Simulation summary

Mo_3 on unpassivated Si(100) p(2×2) (buckled-dimer reconstruction), most stable cluster geometry obtained, surface reaction not included by rev-vdW-DF2 (remark: the same calculation in r2SCAN+rVV10 missed its lab check; may include a change of the surface itself; an atom lies within the surface; the intact adatom is only metastable; rests on an intact structure that is metastable against reacting with the surface) => Eb/n relative to isolated adatoms (positive = attractive) 0.34 eV, single-atom removal energy, referenced to an isolated adatom on the surface 0.77 eV
a 2-atom Bi cluster on 4H-SiC(0001), with one H on each top Si atom, lowest form found, unreacted with the surface by rev-vdW-DF2 (remark: the same calculation in r2SCAN+rVV10 missed its lab check; rests on an intact structure that is metastable against reacting with the surface) => Eb/n relative to isolated adatoms (positive = attractive) 1.43 eV, single-atom removal energy, referenced to an isolated adatom on the surface 2.86 eV
cobalt cluster (5 atoms) on SiO2 (α-cristobalite, (101) surface, 4.9 Si-H per nm²), most stable cluster geometry obtained, surface reaction not included by r2SCAN+rVV10 (remark: this method missed its lab check; may include a change of the surface itself; rests on an intact structure that is metastable against reacting with the surface; the heaped form may be barely stable, or a saddle) => Eb/n relative to isolated adatoms (positive = attractive) 1.87 eV, single-atom removal energy, referenced to an isolated adatom on the surface 1.59 eV, per-atom atomization energy of the supported cluster, to free atoms and the bare surface 2.31 eV, dissociation energy into adsorbed 3-atom and 2-atom clusters 2.23 eV
2-atom Re cluster on θ-TaN(0001) terminated by one monolayer of NH in the next N positions, most stable cluster geometry obtained, surface reaction not included by r2SCAN+rVV10 (remark: this method missed its lab check; rests on an intact structure that is metastable against reacting with the surface; the program warned about an electronic state; the slab's magnetism may be an artefact; an idealized termination) => Eb/n relative to isolated adatoms (positive = attractive) 0.63 eV, single-atom removal energy, referenced to an isolated adatom on the surface 1.26 eV, formation energy per atom relative to the bulk metal 4.07 eV, per-atom atomization energy of the supported cluster, to free atoms and the bare surface 3.89 eV
a 3-atom Pd cluster on Mo(110), with half a layer of O in threefold hollows (2×1), lowest form found, including any reaction with the surface by r2SCAN+rVV10 (remark: this method missed its lab check; it reacts with the surface, and a lower structure may well be missing) => Eb/n relative to isolated adatoms (positive = attractive) 0.28 eV, per-atom atomization energy of the supported cluster, to free atoms and the bare surface 4.23 eV
W_4 cluster on monolayer WS2, most stable cluster geometry obtained, surface reaction not included by r2SCAN+rVV10 (remark: this method missed its lab check; the intact adatom is only metastable; rests on an intact structure that is metastable against reacting with the surface) => Eb/n relative to isolated adatoms (positive = attractive) 2.97 eV, single-atom removal energy, referenced to an isolated adatom on the surface 5.12 eV
6-atom Bi cluster on the hydroxylated m-HfO2 (-111) surface, with terminal and bridging OH coverages of 2.3 and 2.3 nm⁻², most stable cluster geometry obtained, surface reaction not included by HSE06+D3(BJ)//r2SCAN+rVV10 (remark: the same calculation in r2SCAN+rVV10 missed its lab check) => Eb/n relative to isolated adatoms (positive = attractive) 1.46 eV, per-atom atomization energy of the supported cluster, to free atoms and the bare surface 2.35 eV, dissociation energy into adsorbed 4-atom and 2-atom clusters 0.69 eV
Mn_3 cluster on TiN(111) with O at 100% of the next-layer N sites, most stable cluster geometry obtained, surface reaction not included by r2SCAN+rVV10 (remark: this method missed its lab check; an idealized termination) => Eb/n relative to isolated adatoms (positive = attractive) 0.00 eV, single-atom removal energy, referenced to an isolated adatom on the surface 0.11 eV, per-atom atomization energy of the supported cluster, to free atoms and the bare surface 2.72 eV
supported cluster of 4 rhenium atoms on bare β-Si3N4(0001), most stable cluster geometry obtained, surface reaction not included by rev-vdW-DF2 (remark: the same calculation in r2SCAN+rVV10 missed its lab check; the surface is metastable, as it has a lower form) => Eb/n relative to isolated adatoms (positive = attractive) 0.85 eV, single-atom removal energy, referenced to an isolated adatom on the surface 0.38 eV, formation energy per atom relative to the bulk metal 1.55 eV, per-atom atomization energy of the supported cluster, to free atoms and the bare surface 6.54 eV
W_2 on hydroxylated α-Al2O3(0001) (15.3 bridging OH nm⁻²), most stable cluster geometry obtained, surface reaction not included by r2SCAN+rVV10 (remark: this method missed its lab check; may include a change of the surface itself; the intact adatom is only metastable; rests on an intact structure that is metastable against reacting with the surface) => Eb/n relative to isolated adatoms (positive = attractive) 1.85 eV, single-atom removal energy, referenced to an isolated adatom on the surface 3.70 eV
a 3-atom Bi cluster on bare β-Mo2N(001), lowest form found, unreacted with the surface by DFT (PBEsol) (remark: the same calculation in r2SCAN+rVV10 missed its lab check) => Eb/n relative to isolated adatoms (positive = attractive) -0.45 eV, single-atom removal energy, referenced to an isolated adatom on the surface 0.01 eV, per-atom atomization energy of the supported cluster, to free atoms and the bare surface 4.02 eV
Bi ad-cluster of 5 atoms on Pt(111), most stable cluster geometry obtained, surface reaction not included by r2SCAN+rVV10 (remark: this method missed its lab check; a larger cell may hold a lower, longer shape; the program warned about an electronic state) => Eb/n relative to isolated adatoms (positive = attractive) -0.46 eV, single-atom removal energy, referenced to an isolated adatom on the surface -0.89 eV, per-atom atomization energy of the supported cluster, to free atoms and the bare surface 4.15 eV, dissociation energy into adsorbed 3-atom and 2-atom clusters -0.83 eV
cluster of 4 In atoms on bare CoSi2(111) ending in Si-Co-Si, most stable cluster geometry obtained, surface reaction not included by RPBE (remark: the same calculation in r2SCAN+rVV10 missed its lab check) => Eb/n relative to isolated adatoms (positive = attractive) -0.10 eV, single-atom removal energy, referenced to an isolated adatom on the surface -0.17 eV, per-atom atomization energy of the supported cluster, to free atoms and the bare surface 2.57 eV, dissociation energy into adsorbed 2-atom and 2-atom clusters -0.19 eV
Zn_3 on clean rutile TiO2(110), most stable cluster geometry obtained, surface reaction not included by rev-vdW-DF2 (remark: the same calculation in r2SCAN+rVV10 missed its lab check; depends on the slab's thickness; the flat form isn't level) => Eb/n relative to isolated adatoms (positive = attractive) 0.41 eV, single-atom removal energy, referenced to an isolated adatom on the surface 0.86 eV, formation energy per atom relative to the bulk metal 0.40 eV, per-atom atomization energy of the supported cluster, to free atoms and the bare surface 0.70 eV
clean W-terminated WC(0001) surface with an adsorbed Sn_2 cluster, most stable cluster geometry obtained, surface reaction not included by RPBE (remark: the same calculation in r2SCAN+rVV10 missed its lab check) => Eb/n relative to isolated adatoms (positive = attractive) 0.29 eV, single-atom removal energy, referenced to an isolated adatom on the surface 0.58 eV, per-atom atomization energy of the supported cluster, to free atoms and the bare surface 3.71 eV
2-atom Mn cluster on Ru(0001) covered by a full monolayer of H in fcc hollow sites, most stable cluster geometry obtained, surface reaction not included by r2SCAN+rVV10 (remark: this method missed its lab check; rests on an intact structure that is metastable against reacting with the surface) => Eb/n relative to isolated adatoms (positive = attractive) 0.12 eV, single-atom removal energy, referenced to an isolated adatom on the surface 0.24 eV, per-atom atomization energy of the supported cluster, to free atoms and the bare surface 2.74 eV